r²SCAN predicts that AgAuP3 (C2/m, #12) has a modulus of elasticity in shear of 25.5 GPa, a Young's modulus E of 69.3 GPa, a Poisson ratio of 0.36, a calculated density of 6.76 g/cm^3, a modulus of hydrostatic compression of 74.6 GPa and a universal anisotropy index (5G_V/G_R + K_V/K_R − 6) of 5.1.
r²SCAN gives TbFe4Al9Si6 (P42/nmc, #137) an interband part of Im ε(ω) at a photon energy of 3 eV of 26 and an interband part of Im ε(ω) at a photon energy of 5 eV of 16.
r²SCAN+rVV10 predicts that Ba2MgBi2 (Ibam, #72) has a band gap pressure coefficient of -46.6 meV/GPa, a calculated bandgap volume deformation potential α_V of 1.46 eV, a calculated direct-gap volume deformation potential a_V of 1.46 eV and a modulus of hydrostatic compression of 31.4 GPa.
HSE06 predicts that LiS2 (P21/c) has a calculated minimum direct band gap of 2.73 eV and a calculated electronic band gap E_g with SOC included of 2.73 eV.
r²SCAN gives Sc6Mn2Zn (Immm, #71) a mean Bader effective charge Q_B of Sc of 1.09 e, a mean Bader effective charge Q_B of Mn of -2.10 e and a mean Bader effective charge Q_B of Zn of -2.35 e.
r²SCAN predicts that MoRhPt (Imm2, #44) has a Drude plasma energy ħΩ_p of 6.64 eV, a root-mean-square Fermi velocity of 6.55 ×10⁵ m/s, a resistivity–mean free path product (ρλ) of 7.65 ×10⁻¹⁶ Ω m², an ω_p,min of 4.55 eV, a Drude plasma energy (maximum over directions) of 8.64 eV and a ρ_0λ along the best axis of 4.44 ×10⁻¹⁶ Ω m².
HSE06 gives Sr2La2Cu3FeO10 (Pbam, #55) a calculated bandgap energy of 0.00 eV.
r²SCAN+rVV10 gives Ra3CeInS6 (R-3c) an E_form of -2.07 eV per atom.